According to rev-vdW-DF2, Ga4P (No. 215) has an atomic volume of 20.7 Å^3/atom. At the PBE level, Pt shows a density of states within about 0.2 eV of the Fermi energy of 1.875 states/eV per atom, a Fermi velocity averaged over the Fermi surface of 4.117 10⁵ m/s, a G_Hill of 53.40 GPa, a Hill Young's modulus E_H of 149.6 GPa, a c11 of 307.4 GPa and a c12 of 220.9 GPa. In experiments on it, the shear modulus is 61 GPa (polycrystal, 291 K, pure, cast), the Young's modulus is 170 GPa (fcc), the C11 is 347 GPa (cubic, single crystal, 298 K) and the C12 is 251 GPa (fcc). At the HSE06@PBE level, O3SiZn (No. 12) shows a theoretical direct band gap of 4.517 eV. According to PET-OMat-S (machine-learned potential), PtPdAuIn (Pmm2) (+0.5% biaxial strain in the (001) plane) has an energy relative to the unstrained structure of 0.504 meV/atom and an average in-plane normal stress (+ tensile, − compressive) of 0.938 GPa. At the PET-OMat-S (machine-learned potential) level, C2NbTa (No. 166) (remark: without LO-TO splitting) shows a top zone-centre optical mode of 653 cm^-1. According to PBE, Bi3O6Sc (No. 164) has a hole conductivity effective mass (directional harmonic mean) of 1.621 m₀. According to PBEsol, BiLaO6ScY (No. 6) has an electron effective mass of 1.01 m₀. At the LDA level, hexagonal Ge2Sb2Te5 (No. 164) shows a frequency of the lowest Γ-point optical mode (negative values denote imaginary frequencies) of -27.53 cm^-1. According to optB86b-vdW, Cd3SeTe2 (No. 164) (under 1 GPa) has a theoretical energy band gap of 0.00 eV. According to GFN1-xTB (tight binding), zinc-blende SiGe (F-43m) (+1.5% biaxial strain in the (001) plane) has an atomic volume of 23.5 Å^3/atom. According to LDA, a sheet of PtSSe (at the lattice parameters of SnSSe) (remark: doubtful) has an ionization energy of 6.45 eV. At the PBEsol level, NiRh2 (No. 139) shows an atomic volume of 12.5 Å^3/atom. At the GLLB-SC level, AlInGa2O6 (P-3m1) shows an electron effective mass of 0.32 m₀. According to LDA, AsNb (No. 109) has a G_Hill of 98.84 GPa, a Hill Young's modulus E_H of 252.0 GPa, a c11 of 305.2 GPa, a c12 of 162.1 GPa, a c13 of 129.7 GPa and a c33 of 244.0 GPa. At the PBE level, tetragonal O3PbTi (No. 99) shows a frequency of the lowest Γ-point optical mode (negative values denote imaginary frequencies) of 94.90 cm^-1, an average electronic part of the relative permittivity of 6.148 and a long-wavelength index of refraction (isotropic average) of 2.480. Experimentally, O3PbTi (P4mm) has an electronic permittivity of 6.25 and a refractive index of 2.668 (ceramic, at 633 nm). At the PBE level, FeMgO2 (No. 166) (uniaxial strain ε = +3% along [1-100]) shows a mean strain normal to the load axis of -0.775 %. At the PBE+D3(BJ) level, CuInO2 (P3m1) (+3% uniaxial strain along [0001]) shows a theoretical energy band gap of 0.00 eV. At the HSEsol level, spinel CdCr2O4 shows a theoretical energy band gap of 3.58 eV. At the PBEsol level, CdMg3SSe3 (R3m) shows a hole conductivity effective mass (directional harmonic mean) of 0.467 m₀. According to PET-MAD-S 1.6 (machine-learned potential), LiSbTe2 (R3m) has a heat of formation of -0.39 eV atom⁻¹. According to PBEsol, potarite (PdHg) (P4/mmm) has a bulk resistivity × MFP, basal plane of 14.94 10⁻¹⁶ Ω m² and a ρ_0λ along c of 9.077 10⁻¹⁶ Ω m². At the EAM (force field) level, Fe3Ni8Pt (No. 47) (+3% (001) biaxial strain) shows an atomic volume of 11.3 Å^3/atom. At the SevenNet-0 (machine-learned potential) level, Hf2KLaO6 (No. 123) shows a heat of formation of -3.33 eV atom⁻¹. At the PBE level, Al5Cu5Ru2 (No. 146) (+2% (0001) biaxial strain) shows a cell parameter a of 4.779 angstrom, a unit-cell parameter c of 25.39 angstrom, a D_calc of 6.497 g/cm^3, a mean nearest-neighbour distance of 2.538 angstrom, a distance from ruthenium to the closest atom in its first coordination shell of 2.503 angstrom and a distance from Ru to its farthest first-shell neighbor of 2.796 angstrom. At the r²SCAN level, BLiS2 (No. 160) shows a theoretical direct band gap of 1.457 eV. At the PBE+D3(BJ) level, Mo2S7SeW2 (No. 8) (uniaxial strain ε = -0.5% along [001]) shows a distance from S to its farthest first-shell neighbor of 2.409 angstrom and a mean strain normal to the load axis of 0.091 %. According to PBE, GeHf2 (No. 140) (-2% (001) biaxial strain) (remark: doubtful) has an energy relative to the unstrained structure of 15.22 meV/atom. According to PET-OMAD-S+D3(BJ) (machine-learned potential), GaIn2N8Sc5 (No. 8) (uniaxial strain ε = -0.75% along [100]) has an energy relative to the unstrained structure of 0.669 meV/atom and a σ (uniaxial, tension positive) of -2.587 GPa. According to PBE, B3NP2 (No. 156) (remark: doubtful) has an electron effective mass of 0.42 m₀. According to SevenNet-0 (machine-learned potential), RuCo2PtAl4 (Cmmm) has an atomic volume of 12.8 Å^3/atom. According to PBE+U, FeLi4Ni3O8 (No. 166) has a heat of formation of -1.62 eV atom⁻¹. At the PBEsol level, O8Sn3V (No. 3) shows a mean V-site bond distance (CN = 6) of 1.943 angstrom.